scheelite-type MoPbO$_{4}$ | HSE06 | theoretical least direct gap: 3.89 eV | theoretical band gap with spin-orbit coupling: 3.59 eV | theoretical least direct gap with spin-orbit coupling: 3.73 eV
Mo$_{2}$WVNb (P2$_{1}$/m, no. 11) | r2SCAN | shear modulus: 91.0 GPa | Young's modulus: 243 GPa | Poisson ratio: 0.34 | density: 11 g/cm³ | hydrostatic bulk modulus: 246 GPa | universal anisotropy index: 0.44